First-principles data

ordered Ge₀.₅Si₂.₅N₄ (space group I-4, No. 82), Sb on the Si site (site 2 of 2), 1 in 10
functional: RPBE
computed maximum bandgap in the neighbourhood of the Fermi energy: 1.277 eV
computed HOMO-LUMO energy gap ΔE_HL: 0.000 eV